hcp gold (P63/mmc, No. 194), (11-20)-oriented surface, 7.2 Å film
functional: r2SCAN
remark: doubtful
surface energy: 1.01 J/m²
experimental value: Au (Fm-3m): mean surface energy = 1.41 J/m² (at melting point, in vacuum, zero creep)

ZrZn3 (P63/mmc, No. 194), (0001)-oriented surface, 6.5 Å film
functional: r²SCAN+SOC
surface energy: 1.59 J/m²

Li2BaSrBi2 (P-3m1, No. 164), (11-20)-oriented surface, 7.4 Å film
functional: LDA
remark: doubtful: it includes the strain energy of another functional's geometry
surface energy: 0.78 J/m²

Cr2Fe (Fmmm, No. 69), (010)-oriented surface, 9.7 Å film
functional: r2SCAN
remark: doubtful: the cells may be in different spin or electronic states, so their differences needn't come from the stated change
surface energy: 2.85 J/m²

BaPdO3 (C2/m, No. 12), (110)-oriented surface, 9.7 Å film
functional: HSE06
surface energy: 0.45 J/m²

Ti2CoCu (Fm-3m, No. 225), (110)-oriented surface, 8.4 Å film
functional: PBEsol
surface energy: 1.84 J/m²

Ca2MgAu (P4/mmm, No. 123), (110)-oriented surface, 5.1 Å film
functional: HSE06
remark: doubtful: it includes the strain energy of another functional's geometry
surface energy: 0.55 J/m²

PoGa2Se4 (I4/m), (100) surface, 11.3 Å film
functional: HSE06
surface energy: 0.22 J/m²

Ca2Zn3In (Cm, No. 8), (010)-oriented surface, 4.5 Å film
functional: optPBE-vdW
remark: doubtful: it includes the strain energy of another functional's geometry
surface energy: 0.85 J/m²

W4Ni3 (Cm), (010) surface, 5.3 Å film
functional: HSE06
remark: doubtful: it includes the strain energy of another functional's geometry
surface energy: 2.60 J/m²

Mo4InGeC2 (P-6m2, No. 187), (11-20)-oriented surface, 7.8 Å film
functional: LDA
remark: doubtful: it includes the strain energy of another functional's geometry
surface energy: 2.48 J/m²

Cd2SeTe (P4/nmm), (100) surface, 6.2 Å film
functional: r²SCAN+D4
remark: doubtful: it includes the strain energy of another functional's geometry
surface energy: 0.66 J/m²

MoRh4Pt4 (I4/mmm, No. 139), (100)-oriented surface, 4.1 Å film
functional: PBEsol
surface energy: 2.68 J/m²

Co2Ge3 (C2/c), (010) surface, 9.9 Å film
functional: PBEsol
surface energy: 1.17 J/m²

Sr3NiAu (C2/m, No. 12), (010)-oriented surface, 8.2 Å film
functional: r2SCAN
surface energy: 0.57 J/m²

CoPtNi3 (R3m, No. 160), (11-20)-oriented surface, 7.7 Å film
functional: HSEsol
remark: doubtful: it includes the strain energy of another functional's geometry
surface energy: 2.02 J/m²

mercury sulfide (Pmmn, No. 59), (100)-oriented surface, 4.2 Å film
functional: PET-OMat-S (machine-learned potential)
surface energy: 0.10 J/m²

SnGe3S2Se2 (R3m, No. 160), (11-20)-oriented surface, 5.9 Å film
functional: LDA
surface energy: 0.52 J/m²

InGa4PAs4 (R3m), (11-20) surface, 6.0 Å film
functional: r2SCAN
surface energy: 0.71 J/m²

HfPd4Al3 (R-3m, No. 166), (11-20)-oriented surface, 6.6 Å film
functional: HSE06
remark: doubtful: it includes the strain energy of another functional's geometry
surface energy: 1.36 J/m²

Sc2ZrN3 (Immm), (001) surface, 19.1 Å film
functional: PBEsol
surface energy: 2.75 J/m²

Mn2FeCo (I4/mmm, No. 139), (100)-oriented surface, 6.9 Å film
functional: HSE06
remark: doubtful: it includes the strain energy of another functional's geometry
surface energy: 0.75 J/m²

Sc5GeTe4 (I4/m, No. 87), (100)-oriented surface, 18.2 Å film
functional: r2SCAN
surface energy: 0.80 J/m²

thallium metaphosphate (P21/c, No. 14), (001)-oriented surface, 12.1 Å film
functional: r2SCAN
surface energy: 0.17 J/m²

In5Sn (R32, No. 155), (10-10)-oriented surface, 4.9 Å film
functional: PBEsol
surface energy: 0.47 J/m²

LiBa2RuO6 (Fm-3m, No. 225), (110)-oriented surface, 5.6 Å film
functional: HSE06
remark: doubtful: it includes the strain energy of another functional's geometry
surface energy: 0.39 J/m²

TiNi2Cu (Pmmn), (100) surface, 4.2 Å film
functional: AM05
remark: doubtful: it includes the strain energy of another functional's geometry
surface energy: 2.40 J/m²

FeB-type titanium monoboride, (110)-oriented surface, 8.1 Å film
functional: r²SCAN+rVV10
remark: doubtful: it includes the strain energy of another functional's geometry
surface energy: 3.54 J/m²

La2NiAl4Ge2 (I4/mmm, No. 139), (100)-oriented surface, 8.5 Å film
functional: PET-OMat-S (machine-learned potential)
surface energy: 0.96 J/m²

Au3Ag2In2 (C2/m), (001) surface, 12.9 Å film
functional: MS-PBEl
remark: doubtful: it includes the strain energy of another functional's geometry
surface energy: 0.86 J/m²

Nb3Se4 (P63/m, No. 176), (0001)-oriented surface, 6.9 Å film
functional: vdW-DF-C09
remark: doubtful: it includes the strain energy of another functional's geometry
surface energy: 1.31 J/m²

Ti5Fe4Ga (P4/mmm), (101) surface, 5.7 Å film
functional: r2SCAN
surface energy: 2.77 J/m²